First-principles data

Within harmonic transition-state theory on rev-vdW-DF2, the reaction CH3CCH2* → CH2CCH2* + H* on Ni/Si-terminated NiSi(111) (remark: this method missed its lab check on barriers) is found to have a base-10 logarithm of the forward reaction rate constant in s⁻¹ at 200 °C of -2.4, a base-10 logarithm of the forward reaction rate constant in s⁻¹ at 300 °C of 0.3, a base-10 logarithm of the forward reaction rate constant in s⁻¹ at 400 °C of 2.2 and a log10(k<sub>rev</sub>/s⁻¹) at 300 °C, per site at unit coverages of 2.0.

Within harmonic transition-state theory on rev-vdW-DF2, the bond scission of adsorbed CH<sub>3</sub>NHC that gives CH<sub>3</sub>NC* and H* on iridium (111) (remark: this method missed its lab check on barriers) is found to have a base-10 logarithm of the forward reaction rate constant in s⁻¹ at 200 °C of 0.2, a base-10 logarithm of the forward reaction rate constant in s⁻¹ at 300 °C of 2.2, a base-10 logarithm of the forward reaction rate constant in s⁻¹ at 400 °C of 3.7 and a log10(k<sub>rev</sub>/s⁻¹) at 300 °C, per site at unit coverages of 3.7.

Within harmonic transition-state theory on rev-vdW-DF2, the reaction N2* → 2 N* on Si-terminated MnP-type RhSi(011) (axes b < a < c) (remark: this method missed its lab check on barriers; a much lower path may exist) is found to have a base-10 logarithm of the forward reaction rate constant in s⁻¹ at 200 °C of -22.2, a base-10 logarithm of the forward reaction rate constant in s⁻¹ at 300 °C of -16.8, a base-10 logarithm of the forward reaction rate constant in s⁻¹ at 400 °C of -12.9, a log10(k<sub>rev</sub>/s⁻¹) at 300 °C, per site at unit coverages of -0.5 and a reactive sticking coefficient at 300 °C (log10) of -29.0.

the reaction between an adsorbed hydrogen atom and adsorbed Ru(CH₃CH(CH₂)CH₃)F₄ yielding surface-bound RuF₄ and CH₃CH(CH₃)CH₃ on the aluminum-terminated RuAl(100) surface was studied in harmonic transition-state theory on optB88-vdW//rev-vdW-DF2 (remark: the same calculation in rev-vdW-DF2 missed its lab check on barriers; the saddle is only one stage's, and another may be higher; a much lower path may exist; DFT didn't follow the whole path), where its log10 of the forward rate constant in site⁻¹ s⁻¹ at 200 °C and unit coverages equals -1.4, its log10 of the forward rate constant in site⁻¹ s⁻¹ at 300 °C and unit coverages equals 1.1, its log10 of the forward rate constant in site⁻¹ s⁻¹ at 400 °C and unit coverages equals 2.8 and its log10(k<sub>rev</sub>/s⁻¹) at 300 °C, per site at unit coverages equals -2.6.

the reaction Mo(CH2CHCH2)Cp(CO)2* + O* → Mo(CH2CHCH2)(CO)2* + cyclo[CH(O)CHCHCHCH]* on Mo(321) was studied in harmonic transition-state theory on r²SCAN+rVV10//rev-vdW-DF2 (remark: the same calculation in rev-vdW-DF2 missed its lab check on barriers; the barrier may be far too high, as the path may not begin at the reactant's lowest pose; only an estimate, as no saddle converged), where its log10 of the forward rate constant in site⁻¹ s⁻¹ at 200 °C and unit coverages equals -31.4, its log10 of the forward rate constant in site⁻¹ s⁻¹ at 300 °C and unit coverages equals -23.4, its log10 of the forward rate constant in site⁻¹ s⁻¹ at 400 °C and unit coverages equals -17.9 and its log10(k<sub>rev</sub>/s⁻¹) at 300 °C, per site at unit coverages equals -20.1.

the reaction HCOOH* → HCO* + OH* on Ru(0001) precovered with 9.8 CO per nm² (1.02 nm² cell) was studied in harmonic transition-state theory on RPBE//rev-vdW-DF2 (remark: the barrier may be too high, as the path starts above the reactants' lowest state), where its base-10 logarithm of the forward reaction rate constant in s⁻¹ at 200 °C equals -4.2, its base-10 logarithm of the forward reaction rate constant in s⁻¹ at 300 °C equals -1.4, its base-10 logarithm of the forward reaction rate constant in s⁻¹ at 400 °C equals 0.6 and its log10(k<sub>rev</sub>/s⁻¹) at 300 °C, per site at unit coverages equals 3.3.

Within harmonic transition-state theory on RPBE//rev-vdW-DF2, the decomposition of chemisorbed or physisorbed H<sub>2</sub>O to surface-bound OH and H on Al/Rh-terminated RhAl(110) is found to have a base-10 logarithm of the forward reaction rate constant in s⁻¹ at 200 °C of 7.4, a base-10 logarithm of the forward reaction rate constant in s⁻¹ at 300 °C of 8.3, a base-10 logarithm of the forward reaction rate constant in s⁻¹ at 400 °C of 8.8, a log10(k<sub>rev</sub>/s⁻¹) at 300 °C, per site at unit coverages of 4.7 and a reactive sticking coefficient at 300 °C (log10) of -5.8.

Within harmonic transition-state theory on optB88-vdW//rev-vdW-DF2, the reaction CH<sub>3</sub>CH<sub>2</sub>CH<sub>2</sub>CH<sub>3</sub>(a) → CH<sub>3</sub>CH<sub>2</sub>CH<sub>2</sub>CH<sub>2</sub>(a) + H(a) on Al-terminated γ-TiAl(110) (remark: the same calculation in rev-vdW-DF2 missed its lab check on barriers) is found to have a base-10 logarithm of the forward reaction rate constant in s⁻¹ at 200 °C of -3.3, a base-10 logarithm of the forward reaction rate constant in s⁻¹ at 300 °C of -0.7, a base-10 logarithm of the forward reaction rate constant in s⁻¹ at 400 °C of 1.2 and a reactive sticking coefficient at 300 °C (log10) of -12.7.

the reaction Mo(N(CH3)2)4* + H* → Mo(N(CH3)2)3* + HN(CH3)2* on Mo/N-terminated β-Mo2N(001) was studied in harmonic transition-state theory on optB88-vdW//rev-vdW-DF2 (remark: the same calculation in rev-vdW-DF2 missed its lab check on barriers; a lower path, on which other bonds change too, may exist), where its log10 of the forward rate constant in site⁻¹ s⁻¹ at 200 °C and unit coverages equals 0.6, its log10 of the forward rate constant in site⁻¹ s⁻¹ at 300 °C and unit coverages equals 2.9, its log10 of the forward rate constant in site⁻¹ s⁻¹ at 400 °C and unit coverages equals 4.5 and its log10(k<sub>rev</sub>/s⁻¹) at 300 °C, per site at unit coverages equals -9.5.

*CH<sub>3</sub>CHC + *O → *CH<sub>2</sub>CHC + *OH on Co(0001) was studied in harmonic transition-state theory on rev-vdW-DF2 (remark: this method missed its lab check on barriers), where its log10 of the forward rate constant in site⁻¹ s⁻¹ at 200 °C and unit coverages equals 3.0, its log10 of the forward rate constant in site⁻¹ s⁻¹ at 300 °C and unit coverages equals 4.7, its log10 of the forward rate constant in site⁻¹ s⁻¹ at 400 °C and unit coverages equals 5.9 and its log10(k<sub>rev</sub>/s⁻¹) at 300 °C, per site at unit coverages equals 7.0.

the reaction Rh(EtCp)* → Rh(cyclo[C(CHCH3)CHCHCHCH])* + H* on Rh(111) precovered with 4.0 N per nm² (1.01 nm² cell) was studied in harmonic transition-state theory on optB88-vdW//rev-vdW-DF2 (remark: the same calculation in rev-vdW-DF2 missed its lab check on clean surfaces' barriers), where its base-10 logarithm of the forward reaction rate constant in s⁻¹ at 200 °C equals 2.1, its base-10 logarithm of the forward reaction rate constant in s⁻¹ at 300 °C equals 3.9, its base-10 logarithm of the forward reaction rate constant in s⁻¹ at 400 °C equals 5.2 and its log10(k<sub>rev</sub>/s⁻¹) at 300 °C, per site at unit coverages equals 7.5.

Within harmonic transition-state theory on r²SCAN+rVV10//rev-vdW-DF2, Nb–ring bond cleavage on Si-terminated NbSi<sub>2</sub>(10-12) (Nb(cyclo[CCHCHCHCH])* → Nb* + cyclo[CCHCHCHCH]*) (remark: the same calculation in rev-vdW-DF2 missed its lab check on barriers; the surface itself rearranges; a much lower path may exist; DFT didn't follow the whole path; the saddle is mainly another motion than the bond's breaking) is found to have a base-10 logarithm of the forward reaction rate constant in s⁻¹ at 200 °C of -17.2, a base-10 logarithm of the forward reaction rate constant in s⁻¹ at 300 °C of -11.9, a base-10 logarithm of the forward reaction rate constant in s⁻¹ at 400 °C of -8.2 and a log10(k<sub>rev</sub>/s⁻¹) at 300 °C, per site at unit coverages of -1.1.